Computed values

intermetallic V$_{4}$Mn$_{3}$Ir (Pmmm, no. 47) | r²SCAN | unscreened plasma energy of free electrons: 4.33 eV | least unscreened plasma energy over polarisations: 3.92 eV | lowest plasmon: 14.92 eV | sunlight absorbed by an opaque piece: 43 % | daylight through a 10 nm film: 22 % | width of hyperbolic range: 0.00 eV
Ba$_{6}$Pt$_{2}$S (barium platinum sulfide) (R-3, no. 148) | r²SCAN | unscreened plasma energy of free electrons: 2.09 eV | least unscreened plasma energy over polarisations: 2.01 eV | lowest plasmon: 8.45 eV | plasmonic quality −ε1/ε2 at 633 nm: 0.18 | sunlight absorbed by an opaque piece: 61 % | daylight through a 10 nm film: 71 %
BaNi2AsP (I4mm) | r²SCAN | unscreened plasma energy of free electrons: 4.73 eV | least unscreened plasma energy over polarisations: 2.97 eV | lowest plasmon: 12.97 eV | sunlight absorbed by an opaque piece: 48 % | daylight through a 10 nm film: 49 % | width of hyperbolic range: 0.00 eV
intermetallic Mg$_{3}$Ti$_{2}$Al$_{18}$ (Fd-3m, no. 227) | r²SCAN | unscreened plasma energy of free electrons: 2.84 eV | lowest plasmon: 15.75 eV | plasmonic quality −ε1/ε2 at 633 nm: 0.38 | sunlight absorbed by an opaque piece: 28 % | daylight through a 10 nm film: 11 % | mean interband ε2 from 800 to 2500 nm: 85
Ba3Au2Sn7 (Cmmm) | r²SCAN | unscreened plasma energy of free electrons: 3.35 eV | least unscreened plasma energy over polarisations: 2.09 eV | lowest plasmon: 11.23 eV | plasmonic quality −ε1/ε2 at 633 nm: 0.37 | sunlight absorbed by an opaque piece: 37 % | daylight through a 10 nm film: 28 %
InGa$_{2}$Ge$_{2}$ (indium gallium germanide) (I4/mmm, no. 139) | r²SCAN | unscreened plasma energy of free electrons: 5.98 eV | least unscreened plasma energy over polarisations: 4.50 eV | lowest plasmon: 13.76 eV | plasmonic quality −ε1/ε2 at 633 nm: 0.16 | sunlight absorbed by an opaque piece: 30 % | daylight through a 10 nm film: 9 %
intermetallic TaNiRhIr (Pmmm, no. 47) | r²SCAN | unscreened plasma energy of free electrons: 4.13 eV | least unscreened plasma energy over polarisations: 3.59 eV | lowest plasmon: 9.53 eV | sunlight absorbed by an opaque piece: 41 % | daylight through a 10 nm film: 9 % | width of hyperbolic range: 0.00 eV
YRe$_{4}$B$_{4}$ (yttrium rhenium boride) (P4$_{2}$/nmc, no. 137) | r²SCAN | unscreened plasma energy of free electrons: 3.41 eV | least unscreened plasma energy over polarisations: 1.95 eV | lowest plasmon: 22.08 eV | sunlight absorbed by an opaque piece: 39 % | daylight through a 10 nm film: 21 % | width of hyperbolic range: 0.00 eV
La8Ir3Te4S (R-3m) | r2SCAN+rVV10 | unscreened plasma energy of free electrons: 2.37 eV | least unscreened plasma energy over polarisations: 2.09 eV | lowest plasmon: 11.75 eV | sunlight absorbed by an opaque piece: 64 % | daylight through a 10 nm film: 44 % | width of hyperbolic range: 0.00 eV
Sr$_{2}$NiCu$_{3}$As$_{4}$ (strontium nickel copper arsenide) (P-4m2, no. 115) | r²SCAN | unscreened plasma energy of free electrons: 4.42 eV | least unscreened plasma energy over polarisations: 2.65 eV | lowest plasmon: 2.24 eV | width of clear window above plasmon: 0.00 eV | plasmonic quality −ε1/ε2 at 633 nm: 0.33 | sunlight absorbed by an opaque piece: 44 %
intermetallic Au$_{2}$PdSn (I-4m2, no. 119) | r²SCAN | unscreened plasma energy of free electrons: 6.45 eV | least unscreened plasma energy over polarisations: 6.36 eV | plasmonic quality −ε1/ε2 at 633 nm: 0.47 | sunlight absorbed by an opaque piece: 34 % | daylight through a 10 nm film: 26 % | width of hyperbolic range: 0.00 eV
intermetallic AgBi$_{2}$ (C2/m, no. 12) | r2SCAN+rVV10 | unscreened plasma energy of free electrons: 7.91 eV | least unscreened plasma energy over polarisations: 7.14 eV | lowest plasmon: 11.32 eV | plasmonic quality −ε1/ε2 at 633 nm: 1.1 | sunlight absorbed by an opaque piece: 24 % | daylight through a 10 nm film: 23 %
Ca3Cu2Zn2Si4 (Immm) | r²SCAN | unscreened plasma energy of free electrons: 4.11 eV | least unscreened plasma energy over polarisations: 3.19 eV | lowest plasmon: 14.33 eV | sunlight absorbed by an opaque piece: 49 % | daylight through a 10 nm film: 43 % | width of hyperbolic range: 0.00 eV
intermetallic La$_{3}$Pd$_{2}$Ag$_{9}$ (Immm, no. 71) | r²SCAN | unscreened plasma energy of free electrons: 3.49 eV | least unscreened plasma energy over polarisations: 2.52 eV | lowest plasmon: 9.12 eV | plasmonic quality −ε1/ε2 at 633 nm: 0.50 | sunlight absorbed by an opaque piece: 38 % | daylight through a 10 nm film: 39 %
intermetallic RhCuAuIn (Pmmm, no. 47) | r²SCAN | unscreened plasma energy of free electrons: 4.73 eV | least unscreened plasma energy over polarisations: 3.38 eV | plasmonic quality −ε1/ε2 at 633 nm: 0.06 | sunlight absorbed by an opaque piece: 42 % | daylight through a 10 nm film: 29 % | width of hyperbolic range: 0.00 eV
intermetallic La$_{3}$Rh$_{2}$Ir$_{7}$ (R-3m, no. 166) | r²SCAN | unscreened plasma energy of free electrons: 3.20 eV | least unscreened plasma energy over polarisations: 3.14 eV | plasmonic quality −ε1/ε2 at 633 nm: 0.18 | sunlight absorbed by an opaque piece: 35 % | daylight through a 10 nm film: 15 % | width of hyperbolic range: 0.00 eV